DFT results

Compound	Space group	System	Functional	Remark	Result
ZrNb4CrC6	P2/m	neutral carbon vacancy defect (site 1 of 4), 24-atom supercell	DFT-HSE06	not the ground state	D(E) averaged from about 0.4 eV below to about 0.4 eV above EF 0.244 states/eV per atom; spin polarization near the Fermi level -1.97 %
TaMo8	I4/mmm	tungsten substituting for molybdenum (next to 6 Mo and 2 Ta), on 1 of 24 sublattice sites	r²SCAN+SOC	-	D(E) averaged from about 0.4 eV below to about 0.4 eV above EF 0.527 states/eV per atom
Ir2CuAl4	R-3m	neutral aluminum vacancy defect (10-fold site), 49-atom supercell	HSE12	-	D(E) averaged from about 0.4 eV below to about 0.4 eV above EF 0.169 states/eV per atom
Ru3IrCo3	P3m1	manganese substituting for ruthenium (site 6 of 6), dopant: Mn, 16.7%	DFT-PBEsol	-	D(E) averaged from about 0.4 eV below to about 0.4 eV above EF 1.098 states/eV per atom; spin polarization near the Fermi level -8.95 %; cell spin magnetic moment 8.032 μ_B; maximum spin magnetic moment on a single atom 1.726 μ_B
Hf6GaSb2	P-62m	Pb substituting for Sb, 1 in 6	optB88-vdW	-	D(E) averaged from about 0.4 eV below to about 0.4 eV above EF 0.413 states/eV per atom
VWTaC3	P3m1	titanium substituting for vanadium, on 1 of 4 sublattice sites	WC	-	D(E) averaged from about 0.4 eV below to about 0.4 eV above EF 0.438 states/eV per atom
CoCuSn4	P4/mmm	nickel substituting for copper, on 1 of 4 sublattice sites	DFT-r2SCAN	-	D(E) averaged from about 0.4 eV below to about 0.4 eV above EF 0.408 states/eV per atom
Ba4ScBi3O12	Im-3m	-	DFT-HSE06	-	D(E) averaged from about 0.4 eV below to about 0.4 eV above EF 0.126 states/eV per atom
B2 PdAl	Pm-3m	Cu substituting for Al, 1 in 16	DFT-PBEsol	-	D(E) averaged from about 0.4 eV below to about 0.4 eV above EF 0.328 states/eV per atom
Cr	Pm-3n	Mg substituting for Cr (12-fold site), 3.12% Mg	DFT-r2SCAN	-	D(E) averaged from about 0.4 eV below to about 0.4 eV above EF 0.806 states/eV per atom
6R-TaS2	-	tellurium substituting for sulfur (site 1 of 4), on 1 of 16 sublattice sites	BEEF-vdW	doubtful: the cells may differ in a second way, such as a distortion that only some of them made, so their differences needn't come from the stated change	D(E) averaged from about 0.4 eV below to about 0.4 eV above EF 0.537 states/eV per atom
ZrIrGa5	P4/mmm	germanium substituting for gallium (12-fold site), on 1 of 20 sublattice sites	DFT-HSE06	-	D(E) averaged from about 0.4 eV below to about 0.4 eV above EF 0.316 states/eV per atom
Sr2Au3Ga6	P31m	neutral gallium self-interstitial, 33-atom supercell	DFT (LDA)	-	D(E) averaged from about 0.4 eV below to about 0.4 eV above EF 0.386 states/eV per atom
ZrPt7Ge2	Fmmm	iron substituting for platinum (10-fold site), on 1 of 21 sublattice sites	vdW-DF2	-	D(E) averaged from about 0.4 eV below to about 0.4 eV above EF 0.355 states/eV per atom; spin polarization near the Fermi level -14.47 %; cell spin magnetic moment 1.557 μ_B; maximum spin magnetic moment on a single atom 1.827 μ_B
CuSn2S4	Fd-3m	neutral sulfur-on-copper antisite, 28-atom supercell	DFT-r2SCAN	-	D(E) averaged from about 0.4 eV below to about 0.4 eV above EF 0.235 states/eV per atom
V2Mo2Al3	R-3m	neutral vanadium vacancy defect, 28-atom supercell	DFT-r2SCAN	-	D(E) averaged from about 0.4 eV below to about 0.4 eV above EF 0.548 states/eV per atom
Nb3W4	R3	neutral tungsten vacancy defect (site 2 of 2), 35-atom supercell	DFT-r2SCAN	-	D(E) averaged from about 0.4 eV below to about 0.4 eV above EF 0.676 states/eV per atom
LaMn3Ge2	P63/mmc	-	DFT-PBEsol	-	D(E) averaged from about 0.4 eV below to about 0.4 eV above EF 0.970 states/eV per atom; spin polarization near the Fermi level 8.67 %; maximum spin magnetic moment on a single atom 1.998 μ_B
Hf4Zr11MoC8N8	Fmm2	-	SG4	-	D(E) averaged from about 0.4 eV below to about 0.4 eV above EF 0.267 states/eV per atom
Y5Ni2As	Fmmm	neutral arsenic self-interstitial, 32-atom supercell	DFT-HSE06	-	D(E) averaged from about 0.4 eV below to about 0.4 eV above EF 0.627 states/eV per atom
Ti3Mo2Si3C8	P3m1	aluminum substituting for silicon (site 1 of 3), dopant: Al, 8.33%	DFT-HSE06	-	D(E) averaged from about 0.4 eV below to about 0.4 eV above EF 0.237 states/eV per atom
SrPdAg4	F-43m	-	DFT (LDA)	doubtful: the average over energy may be far from the value at the Fermi level itself, and can even change the other way	D(E) averaged from about 0.4 eV below to about 0.4 eV above EF 0.300 states/eV per atom
TaSn3S6Se2	-	neutral sulfur vacancy defect (site 6 of 6) in a sheet, 36-atom supercell	HSEsol	-	D(E) averaged from about 0.4 eV below to about 0.4 eV above EF 0.152 states/eV per atom
La3Bi2S	P-3m1	selenium substituting for sulfur, on 1 of 4 sublattice sites	DFT-r2SCAN	-	D(E) averaged from about 0.4 eV below to about 0.4 eV above EF 0.355 states/eV per atom
In5GaP2Sb4	P1	tin substituting for indium (site 3 of 5), on 1 of 10 sublattice sites	DFT-PBEsol	-	D(E) averaged from about 0.4 eV below to about 0.4 eV above EF 0.171 states/eV per atom
ScCrO4	Cmcm	vanadium substituting for chromium, on 1 of 6 sublattice sites	DFT-HSE06	-	D(E) averaged from about 0.4 eV below to about 0.4 eV above EF 0.000 states/eV per atom; cell spin magnetic moment 5 μ_B; maximum spin magnetic moment on a single atom 0.843 μ_B
WVS3Se	Imm2	arsenic substituting for sulfur (site 2 of 3), on 1 of 12 sublattice sites	MS0	-	D(E) averaged from about 0.4 eV below to about 0.4 eV above EF 0.223 states/eV per atom; spin polarization near the Fermi level 18.70 %; cell spin magnetic moment 4.507 μ_B; maximum spin magnetic moment on a single atom 1.202 μ_B
Cs2TaBr6	Fm-3m	neutral tantalum self-interstitial, 36-atom supercell	rev-vdW-DF2	-	D(E) averaged from about 0.4 eV below to about 0.4 eV above EF 0.655 states/eV per atom
TaVW4Mo2	P-4m2	neutral tungsten vacancy defect (site 3 of 3), 32-atom supercell	DFT (LDA)	-	D(E) averaged from about 0.4 eV below to about 0.4 eV above EF 0.619 states/eV per atom
Sc4As3Se	Cmmm	neutral arsenic vacancy defect (site 2 of 2), 32-atom supercell	SG4	-	D(E) averaged from about 0.4 eV below to about 0.4 eV above EF 0.345 states/eV per atom
Mn2ZnC	P63/mmc	-	DFT-HSE06	-	D(E) averaged from about 0.4 eV below to about 0.4 eV above EF 0.297 states/eV per atom; spin polarization near the Fermi level -16.23 %; maximum spin magnetic moment on a single atom 2.998 μ_B
cubic NbC	-	sodium substituting for niobium, on 1 of 16 sublattice sites	DFT-r2SCAN	-	D(E) averaged from about 0.4 eV below to about 0.4 eV above EF 0.346 states/eV per atom